Computed values

At the N12 level, tetragonal CuPt5Mg4 (P4/mmm, #123) shows a near-Fermi-level density of states (DOS, window half-width ≈ 0.2 eV) of 0.252 states/eV per atom.
According to hybrid DFT (HSE06), the (110) surface of Hf4CuZn3 (P4/mmm) (11.4 Å film) has a near-Fermi-level density of states (DOS, window half-width ≈ 0.2 eV) of 0.672 states/eV per atom.
According to DFT (r2SCAN), a (101)-oriented surface of tetragonal Cr8Mo (I4/mmm, #139) (d_slab = 5.4 Å) has a near-Fermi-level density of states (DOS, window half-width ≈ 0.2 eV) of 1.254 states/eV per atom.
At the hybrid DFT (HSE06) level, a (11-20)-oriented surface of hexagonal InPdPtLa (P-6m2, #187) (d_slab = 9.2 Å) shows a near-Fermi-level density of states (DOS, window half-width ≈ 0.2 eV) of 0.523 states/eV per atom.
At the hybrid DFT (HSE06) level, the (010) surface of PdAu3In (Cmcm) (10.7 Å film) shows a near-Fermi-level density of states (DOS, window half-width ≈ 0.2 eV) of 0.339 states/eV per atom.
At the DFT (LDA) level, a (100)-oriented surface of tetragonal RhRuSrP2 (I-4m2, #119) (d_slab = 7.9 Å) shows a near-Fermi-level density of states (DOS, window half-width ≈ 0.2 eV) of 0.489 states/eV per atom.
According to r²SCAN+D3(BJ), tetragonal AgLaSb2 (P4/nmm, #129) (remark: doubtful) has a near-Fermi-level density of states (DOS, window half-width ≈ 0.2 eV) of 0.201 states/eV per atom.
According to r²SCAN+D3(BJ), a two-dimensional crystal of monoclinic ReMo2S5Te (Cm, #8) (1 ML) has a near-Fermi-level density of states (DOS, window half-width ≈ 0.2 eV) of 0.428 states/eV per atom.
According to DFT (r2SCAN), a (100) film of LaRhSb2 (about 13 Å thick (on the ordered crystal's own axes), with Ce for the outermost La) has a near-Fermi-level density of states (DOS, window half-width ≈ 0.2 eV) of 0.634 states/eV per atom, a degree of spin polarisation around EF of 5.57 % and a largest local spin magnetic moment μ_spin of 1.040 μ_B.
According to optB86b-vdW, a (101)-oriented surface of tetragonal Al2Zn4Ca (I4/mmm, #139) (d_slab = 4.1 Å) has a near-Fermi-level density of states (DOS, window half-width ≈ 0.2 eV) of 0.557 states/eV per atom.
According to DFT (PBEsol), the (100) surface of YNi2SiP (I4mm) (3.9 Å film) has a near-Fermi-level density of states (DOS, window half-width ≈ 0.2 eV) of 0.504 states/eV per atom.
According to DFT (PBEsol), a (100)-oriented slab of Ni5Pt4 (approx. thickness: 8 Å, orientation: {110} (parent cubic basis), substitution: Cu for outermost Ni) has a near-Fermi-level density of states (DOS, window half-width ≈ 0.2 eV) of 1.483 states/eV per atom, a degree of spin polarisation around EF of -36.09 % and a largest local spin magnetic moment μ_spin of 0.580 μ_B.
At the DFT (r2SCAN) level, Sc3Pt2Al (Immm) shows a near-Fermi-level density of states (DOS, window half-width ≈ 0.2 eV) of 0.614 states/eV per atom.
At the DFT (PBEsol) level, a (101)-oriented surface of tetragonal AlAgLa4 (P4/mmm, #123) (d_slab = 10.9 Å) shows a near-Fermi-level density of states (DOS, window half-width ≈ 0.2 eV) of 1.187 states/eV per atom.
According to DFT (LDA), a (110)-oriented surface of tetragonal NiY5Se4 (I4/m, #87) (d_slab = 12.6 Å) has a near-Fermi-level density of states (DOS, window half-width ≈ 0.2 eV) of 0.788 states/eV per atom.
According to DFT (PBEsol), AgZn4 (I4/mmm) has a near-Fermi-level density of states (DOS, window half-width ≈ 0.2 eV) of 0.255 states/eV per atom.